Computed values

SrPtSi (P2₁3, #198) by DFT-r2SCAN => interband contribution to ε2 at 3 eV 12, interband contribution to ε2 at 5 eV 4.7
W₆Mo (R-3, #148) by DFT-r2SCAN => interband contribution to ε2 at 3 eV 21, interband contribution to ε2 at 5 eV 21
Mn₂CrO₆ (P-31m, #162) by r2SCAN+U => interband contribution to ε2 at 3 eV 4.4, interband contribution to ε2 at 5 eV 10
Y₂MgCo (P4/mmm, #123) by DFT-r2SCAN => interband contribution to ε2 at 0.5 eV 46, interband contribution to ε2 at 0.75 eV 52, interband contribution to ε2 at 1 eV 28, interband contribution to ε2 at 1.25 eV 22, interband contribution to ε2 at 1.5 eV 17, interband contribution to ε2 at 2 eV 15
Rh₅CuAl₄ (P4/mmm, #123) by DFT-r2SCAN => interband contribution to ε2 at 0.5 eV 34, interband contribution to ε2 at 0.75 eV 29, interband contribution to ε2 at 1 eV 27, interband contribution to ε2 at 1.25 eV 31, interband contribution to ε2 at 1.5 eV 25, interband contribution to ε2 at 2 eV 17
hexagonal barium titanium sulfide (P6₃/mmc, #194) by DFT-r2SCAN => interband contribution to ε2 at 3 eV 4.3, interband contribution to ε2 at 5 eV 4.7
AcAlIO₆ (P312, #149) by DFT-r2SCAN => interband contribution to ε2 at 0.5 eV 0.00, interband contribution to ε2 at 0.75 eV 0.00, interband contribution to ε2 at 1 eV 0.00, interband contribution to ε2 at 1.25 eV 0.00, interband contribution to ε2 at 1.5 eV 0.00, interband contribution to ε2 at 2 eV 0.00
Ag₁₂Au₃In (P4/mmm, #123) by DFT-r2SCAN => interband contribution to ε2 at 0.5 eV 103, interband contribution to ε2 at 0.75 eV 35, interband contribution to ε2 at 1 eV 17, interband contribution to ε2 at 1.25 eV 8.4, interband contribution to ε2 at 1.5 eV 5.0, interband contribution to ε2 at 2 eV 3.8
HfZr₃Ge₂ (Fmm2, #42) by DFT-r2SCAN => interband contribution to ε2 at 0.5 eV 35, interband contribution to ε2 at 0.75 eV 31, interband contribution to ε2 at 1 eV 27, interband contribution to ε2 at 1.25 eV 24, interband contribution to ε2 at 1.5 eV 21, interband contribution to ε2 at 2 eV 17
ZrNbB₄ (P6/mmm, #191) by DFT-r2SCAN => interband contribution to ε2 at 3 eV 13, interband contribution to ε2 at 5 eV 9.1
BaScZn2 (P4/mmm) by DFT-r2SCAN => interband contribution to ε2 at 0.5 eV 35, interband contribution to ε2 at 0.75 eV 35, interband contribution to ε2 at 1 eV 19, interband contribution to ε2 at 1.25 eV 15, interband contribution to ε2 at 1.5 eV 18, interband contribution to ε2 at 2 eV 16
CuAu (Pmma, #51) by DFT-r2SCAN => interband contribution to ε2 at 3 eV 7.7, interband contribution to ε2 at 5 eV 4.8
BaYbCdSb₂ (Cmc2₁, #36) by r2SCAN+rVV10 => interband contribution to ε2 at 3 eV 15, interband contribution to ε2 at 5 eV 6.9
Y₂Ni₃ZnSi₄ (P-4m2, #115) by DFT-r2SCAN => interband contribution to ε2 at 0.5 eV 56, interband contribution to ε2 at 0.75 eV 28, interband contribution to ε2 at 1 eV 23, interband contribution to ε2 at 1.25 eV 19, interband contribution to ε2 at 1.5 eV 13, interband contribution to ε2 at 2 eV 13
YSc₂CuAl₃Ge₂ (Amm2, #38) by DFT-r2SCAN => interband contribution to ε2 at 3 eV 15, interband contribution to ε2 at 5 eV 9.0
Mg₃AgZn₂ (Cmmm, #65) by DFT-r2SCAN => interband contribution to ε2 at 0.5 eV 65, interband contribution to ε2 at 0.75 eV 49, interband contribution to ε2 at 1 eV 58, interband contribution to ε2 at 1.25 eV 55, interband contribution to ε2 at 1.5 eV 33, interband contribution to ε2 at 2 eV 13
Ta₃MoCr₈ (P3m1, #156) by DFT-r2SCAN => interband contribution to ε2 at 0.5 eV 98, interband contribution to ε2 at 0.75 eV 59, interband contribution to ε2 at 1 eV 38, interband contribution to ε2 at 1.25 eV 37, interband contribution to ε2 at 1.5 eV 36, interband contribution to ε2 at 2 eV 38
CuZnAl (Imm2, #44) by DFT-r2SCAN => interband contribution to ε2 at 3 eV 15, interband contribution to ε2 at 5 eV 5.5
Ti₃FeRu₄ (P4/mmm, #123) by DFT-r2SCAN => interband contribution to ε2 at 0.5 eV 26, interband contribution to ε2 at 0.75 eV 19, interband contribution to ε2 at 1 eV 14, interband contribution to ε2 at 1.25 eV 18, interband contribution to ε2 at 1.5 eV 25, interband contribution to ε2 at 2 eV 38
WNi₄Ru (F-43m, #216) by DFT-r2SCAN => interband contribution to ε2 at 0.5 eV 160, interband contribution to ε2 at 0.75 eV 88, interband contribution to ε2 at 1 eV 51, interband contribution to ε2 at 1.25 eV 55, interband contribution to ε2 at 1.5 eV 58, interband contribution to ε2 at 2 eV 36
YbAl3 (Pm-3m) by DFT-r2SCAN => interband contribution to ε2 at 0.5 eV 39, interband contribution to ε2 at 0.75 eV 78, interband contribution to ε2 at 1 eV 42, interband contribution to ε2 at 1.25 eV 29, interband contribution to ε2 at 1.5 eV 26, interband contribution to ε2 at 2 eV 34
Ca₃Mg₃Zn₈ (Immm, #71) by DFT-r2SCAN => interband contribution to ε2 at 0.5 eV 92, interband contribution to ε2 at 0.75 eV 59, interband contribution to ε2 at 1 eV 44, interband contribution to ε2 at 1.25 eV 42, interband contribution to ε2 at 1.5 eV 33, interband contribution to ε2 at 2 eV 14
La₄B₄Cl₅ (C2/m, #12) by DFT-r2SCAN => interband contribution to ε2 at 3 eV 3.1, interband contribution to ε2 at 5 eV 3.1
TiPd₅Sb (P4/mmm, #123) by DFT-r2SCAN => interband contribution to ε2 at 0.5 eV 22, interband contribution to ε2 at 0.75 eV 54, interband contribution to ε2 at 1 eV 45, interband contribution to ε2 at 1.25 eV 39, interband contribution to ε2 at 1.5 eV 44, interband contribution to ε2 at 2 eV 43